Computed values

compound, symmetry, case, theory, remark, result
Si2CN4, Aea2, "substitutional Sb impurity at the Si site (SbSi), at chemical potentials of 0 eV (Sb) and -2.98 eV (Si) with respect to the elemental reference phases", r²SCAN with HSE06 band edges + a polaron self-interaction correction, the host itself is unstable; the chemical potentials are unsure; not converged with the cell's size; not checked against measurements, charge-state 0 formation energy (EF at the VB maximum) 2.36 eV
2H-WS2, P63/mmc, "Mn on W's site, in the growth that favours it most, with chemical potentials relative to the elements of -2.13 eV for Mn and -2.34 eV for W", r²SCAN+rVV10 with HSE06 band edges, a lower state may be missing; the defect may not keep this charge in a larger cell; not checked against measurements, charge-state -3 formation energy (EF at the VB maximum) 6.13 eV
In3AlAs4, P-43m, "interstitial Na, an ordered alloy, in the growth that favours it most, with chemical potentials relative to the elements of -0.7 eV for Na", r²SCAN+rVV10 with HSE06 band edges, a lower state may be missing; not checked against measurements, charge-state +1 formation energy (EF at the VB maximum) -0.16 eV; formation energy for EF in the middle of the band gap 0.35 eV
cubic BAs, F-43m, "substitutional O impurity at the As site (OAs), optimal growth conditions for doping, O at -4.07 eV and As at 0 eV on a chemical-potential scale where the pure elements are 0", r²SCAN with HSE06 band edges, the defect may not keep this charge in a larger cell; not checked against measurements, charge-state -2 formation energy (EF at the VB maximum) 8.70 eV
diamond cubic Si, Fd-3m, "As on Si's site, in the growth that favours it most, with chemical potentials relative to the elements of -0.24 eV for As and 0 eV for Si", r²SCAN with HSE06 band edges + a hydrogenic model with r²SCAN's band mass, not checked against measurements, charge-state 0 formation energy (EF at the VB maximum) 0.88 eV
cubic Y2O3, Ia-3, "interstitial Ru, with the pure elements as reservoirs", HSE06, a lower state may be missing; a hybrid suits this metal reservoir poorly; not checked against measurements, charge-state 0 formation energy (EF at the VB maximum) 4.90 eV; charge-state -2 formation energy (EF at the VB maximum) 14.59 eV
BN, F-43m, "Co interstitial (Co_i), under the most favourable growth conditions for the dopant, Δμ_Co = 0 eV relative to the elemental phase", r²SCAN with HSE06 band edges, a lower state may be missing; not checked against measurements, charge-state +1 formation energy (EF at the VB maximum) 9.61 eV; charge-state 0 formation energy (EF at the VB maximum) 13.25 eV; charge-state -1 formation energy (EF at the VB maximum) 17.15 eV; formation energy for EF in the middle of the band gap 12.50 eV
α-Al2O3, -, "substitutional Y impurity at the Al site (YAl), optimal growth conditions for doping, Y at -1.83 eV and Al at -0.02 eV on a chemical-potential scale where the pure elements are 0", r²SCAN with HSE06 band edges, not checked against measurements, charge-state 0 formation energy (EF at the VB maximum) 2.95 eV; charge-state -1 formation energy (EF at the VB maximum) 11.46 eV; charge-state -2 formation energy (EF at the VB maximum) 19.67 eV; formation energy for EF in the middle of the band gap 2.95 eV
rhombohedral BaTiO3, R3m, "Ar interstitial (Ar_i), under the most favourable growth conditions for the dopant, Δμ_Ar = 0 eV relative to the elemental phase", r²SCAN with HSE06 band edges, a lower state may be missing; the guest may have taken a host atom's site; not checked against measurements, charge-state +3 formation energy (EF at the VB maximum) 2.32 eV; charge-state +2 formation energy (EF at the VB maximum) 3.13 eV; charge-state 0 formation energy (EF at the VB maximum) 7.93 eV; formation energy for EF in the middle of the band gap 7.09 eV
alpha-BeO, -, "Co interstitial (Co_i), under the most favourable growth conditions for the dopant, Δμ_Co = 0 eV relative to the elemental phase", r²SCAN with HSE06 band edges, a lower state may be missing; the guest may have taken a host atom's site; not checked against measurements, charge-state +2 formation energy (EF at the VB maximum) -0.01 eV
Si2ON2, Cmc21, "Cl on N's site, in the growth that favours it most, with chemical potentials relative to the elements of -1.8 eV for Cl and -2.3 eV for N", r²SCAN with HSE06 band edges, not converged with the cell's size; an unsure finite-size correction; not checked against measurements, charge-state -3 formation energy (EF at the VB maximum) 20.70 eV
B-Ta2O5, C2/c, "substitutional Zn impurity at the Ta site (ZnTa), optimal growth conditions for doping, Zn at -2.42 eV and Ta at -8.07 eV on a chemical-potential scale where the pure elements are 0", r²SCAN with HSE06 band edges, not converged with the cell's size; a lower state may be missing; not checked against measurements, charge-state +3 formation energy (EF at the VB maximum) 1.54 eV
hexagonal CdS, -, "substitutional Ag impurity at the Cd site (AgCd), optimal growth conditions for doping, Ag at -0.12 eV and Cd at -1.49 eV on a chemical-potential scale where the pure elements are 0", r²SCAN+rVV10 with HSE06 band edges, not checked against measurements, charge-state +2 formation energy (EF at the VB maximum) 1.36 eV; charge-state -1 formation energy (EF at the VB maximum) 1.85 eV; formation energy for EF in the middle of the band gap 0.73 eV
polar orthorhombic HfO2, Pca2_1, "substitutional Ir impurity at the Hf site (IrHf), optimal growth conditions for doping, Ir at -0.66 eV and Hf at -9.15 eV on a chemical-potential scale where the pure elements are 0", r²SCAN with HSE06 band edges, not checked against measurements, charge-state -3 formation energy (EF at the VB maximum) 12.63 eV; formation energy for EF in the middle of the band gap 1.55 eV
ZB InAs, -, "P interstitial (P_i), under the most favourable growth conditions for the dopant, Δμ_P = 0 eV relative to the elemental phase", r²SCAN+rVV10 with HSE06 band edges, a lower state may be missing; not checked against measurements, charge-state +1 formation energy (EF at the VB maximum) 2.16 eV; charge-state -1 formation energy (EF at the VB maximum) 3.76 eV; formation energy for EF in the middle of the band gap 2.37 eV
HfZrO4, P2_1, "substitutional Si impurity at the O site (SiO), ordered alloy, 2a site coordinated by 2 Zr, 1 Hf and 1 O at an average distance of 2.21 Å, chemical potentials set to those of the pure elements", HSE06, not checked against measurements, charge-state +2 formation energy (EF at the VB maximum) 2.23 eV; charge-state +1 formation energy (EF at the VB maximum) 6.20 eV; charge-state 0 formation energy (EF at the VB maximum) 10.19 eV; charge-state -2 formation energy (EF at the VB maximum) 19.46 eV
alpha-quartz GeO2, P3_121, "substitutional P impurity at the O site (PO), at chemical potentials of 0 eV (P) and 0 eV (O) with respect to the elemental reference phases", r²SCAN with HSE06 band edges, not checked against measurements, charge-state +2 formation energy (EF at the VB maximum) -0.34 eV; charge-state +1 formation energy (EF at the VB maximum) 1.57 eV; charge-state 0 formation energy (EF at the VB maximum) 4.89 eV; charge-state -1 formation energy (EF at the VB maximum) 9.11 eV; formation energy for EF in the middle of the band gap 4.31 eV
rhombohedral MoS2, -, "substitutional Cu impurity at the Mo site (CuMo), optimal growth conditions for doping, Cu at -0.49 eV and Mo at -2.82 eV on a chemical-potential scale where the pure elements are 0", r²SCAN+rVV10 with HSE06 band edges, not checked against measurements, charge-state +2 formation energy (EF at the VB maximum) 4.21 eV; charge-state +1 formation energy (EF at the VB maximum) 3.75 eV; charge-state 0 formation energy (EF at the VB maximum) 3.71 eV; charge-state -1 formation energy (EF at the VB maximum) 4.18 eV; charge-state -2 formation energy (EF at the VB maximum) 5.25 eV; formation energy for EF in the middle of the band gap 3.46 eV
rutile MgF2, P42/mnm, "Sb on Mg's site, in the growth that favours it most, with chemical potentials relative to the elements of 0 eV for Sb and -4.9 eV for Mg", r²SCAN with HSE06 band edges, an unsure finite-size correction; not checked against measurements, charge-state +3 formation energy (EF at the VB maximum) -7.05 eV; charge-state +2 formation energy (EF at the VB maximum) -5.22 eV; charge-state -3 formation energy (EF at the VB maximum) 29.05 eV; charge-state -4 formation energy (EF at the VB maximum) 38.76 eV; charge-state -5 formation energy (EF at the VB maximum) 48.85 eV
YAG (Y3Al5O12), Ia-3d, "La on Y's site, with the pure elements as reservoirs", HSE06, not converged with the cell's size; a hybrid suits this metal reservoir poorly; not checked against measurements, charge-state -1 formation energy (EF at the VB maximum) 7.12 eV
FeSi-type RuSi, P2_13, "Co interstitial (Co_i), under the most favourable growth conditions for the dopant, Δμ_Co = 0 eV relative to the elemental phase", r²SCAN with HSE06 band edges, an unsure finite-size correction; a lower state may be missing; the defect may not keep this charge in a larger cell; not checked against measurements, charge-state +3 formation energy (EF at the VB maximum) 3.12 eV; charge-state +2 formation energy (EF at the VB maximum) 2.90 eV; charge-state -2 formation energy (EF at the VB maximum) 4.70 eV; charge-state -3 formation energy (EF at the VB maximum) 5.45 eV
tetragonal PbTiO3, -, "substitutional Al impurity at the Ti site (AlTi), optimal growth conditions for doping, Al at -6.62 eV and Ti at -8.05 eV on a chemical-potential scale where the pure elements are 0", r²SCAN with HSE06 band edges, not checked against measurements, charge-state -1 formation energy (EF at the VB maximum) 1.71 eV; formation energy for EF in the middle of the band gap 0.18 eV
AlSb, F-43m, "Zn on Al's site, in the growth that favours it most, with chemical potentials relative to the elements of 0 eV for Zn and -0.37 eV for Al", r²SCAN+rVV10 with HSE06 band edges, not checked against measurements, charge-state -1 formation energy (EF at the VB maximum) 0.81 eV; formation energy for EF in the middle of the band gap -0.07 eV
4H-SiC, -, "Na interstitial (Na_i), under the most favourable growth conditions for the dopant, Δμ_Na = 0 eV relative to the elemental phase", r²SCAN with HSE06 band edges + a hydrogenic model with r²SCAN's band mass, a lower state may be missing; not checked against measurements, charge-state 0 formation energy (EF at the VB maximum) 7.00 eV